Computed values

Task: estimate the r2SCAN+rVV10 result for a loss peak (mostly the O-H stretch of hydrogen-bonded OH bonded to Ge) in the infrared difference spectrum (after less before, reacting groups only, field normal to the surface, 20 cm-1 line width) of the step Ge-O-H* + Hf(NMe2)4 → Ge-O-Hf(NMe2)3* + HNMe2 (earlier: GeCl4 binds at O-H and loses Cl as HCl, then H2O replaces the grafted group's Cl with OH, releasing HCl (three times)) on OH-terminated α-cristobalite SiO2(101) with 4.9 single Si-OH groups per nm² (1.6 nm² per periodic cell) (remark: not checked against measurements; the product may have lower forms).
Answer: infrared intensity lost (per cell, as that of one line of the same height) 71 km/mol

Q: What does r2SCAN+rVV10 give for a loss peak (mostly the antisymmetric C-H stretch of CH3 bonded to Si) in the infrared difference spectrum (after less before, reacting groups only, field normal to the surface, 20 cm-1 line width) of the step O-H* + O-SiMe2(NMe2)* → (O)2SiMe2* + HNMe2 (earlier: SiMe2(NMe2)2 binds at O-H and loses NMe2 as HNMe2) on amorphous InGaZnO4 with 6.9 OH/nm² (1.2 nm² per periodic cell) (remark: not checked against measurements; one small patch, and a learned potential made the glass; the product may have lower forms)?
A: The infrared intensity lost (per cell, as that of one line of the same height) is 3.9 km/mol.